Calculated properties

tetragonal TaNbCu₃Ti₃ in P4mm, tetragonal | HSE06 | formation energy 0.1 eV atom⁻¹
tetragonal NiRh₂Ga₃ in P4/mmm, tetragonal | LDA | formation energy -0.6 eV atom⁻¹